Computed values

Formula & Symmetry & Case & Theory & Remark & Total magnetic moment per cell [μB] & Maximum spin magnetic moment on a single atom [μB] \\
\hline
tetragonal ordered Ba₀.₅Sr₀.₅TiO₃ & I4mm, tetragonal & point defect F_O (6-fold site), site fraction 1/24 & DFT (PBEsol) & doubtful & 0.454 & 0.056 \\
rhombohedral sodium yttrium sulfide (NaYS₂) & R-3m, rhombohedral & point defect Na_Y[0], 28-atom simulation cell & DFT-LDA & doubtful & 0.371 & 0.042 \\
triclinic hafnium zirconium tin nitride (Hf₂ZrSn₃N₈) & P1, triclinic & point defect V_N[0] (site 5 of 8), 28-atom simulation cell & DFT (PBEsol) & doubtful & 0.186 & 0.018 \\
GeSi5N8 & I-4 & neutral N interstitial, 28-atom cell & DFT (PBEsol) & - & 1 & 0.327 \\
orthorhombic ordered Mg₀.₂₅Zn₀.₇₅O & Amm2, orthorhombic & point defect V_Zn[0] (site 2 of 2), 32-atom simulation cell & DFT (PBEsol) & - & 1.999 & 0.298 \\
Mg3CdS4 & R3m & neutral Cd vacancy, under -1.5% of biaxial strain in the (111) plane, 32-atom cell & DFT-LDA & - & 2 & 0.255 \\
demicheleite-(Br) (BiSBr) & Pnma, orthorhombic & point defect S_Br[0], 24-atom simulation cell & PBE+D3(BJ) & - & 0.999 & 0.410 \\
alpha-LiH2N & I-4 & C substituting for N, 12.5% C & DFT-LDA & - & 1 & 0.388 \\